{"formula": "bixbyite In₂O₃", "sg": "Ia3̄", "case": "In vacancy (VIn), charge -2, spin 1/2, on the In site with 6 O at a mean 2.19 Å, about C1 symmetry, nucleus: In with 6 O at 2.07 to 2.28 Å, 2.28 Å from the atom with the most spin", "xc": "HSE06", "remark": "this charge is never the stable one", "quadrupole coupling eQVzz/h of ¹¹⁵In [MHz]": -123, "field-gradient asymmetry η": 0.41, "net spin on the atom (in its Voronoi cell) [electrons]": -0.006, "net s spin on the atom (in its PAW sphere) [electrons]": -0.005, "net p spin on the atom (in its PAW sphere) [electrons]": -0.005, "net d spin on the atom (in its PAW sphere) [electrons]": 0.001}
{"formula": "InGaZnO₄", "sg": "P2/m", "case": "vacancy–Si complex (VIn–SiGa), Ga and Zn ordered in rows, charge -1, spin 1/2, on the In site with 6 O at a mean 2.19 Å, about C1 symmetry, nucleus: In with 6 O at 2.09 to 2.25 Å, 2.24 Å from the atom with the most spin", "xc": "r2SCAN on HSE06 geometries", "quadrupole coupling eQVzz/h of ¹¹⁵In [MHz]": 148, "net spin on the atom (in its Voronoi cell) [electrons]": -0.006}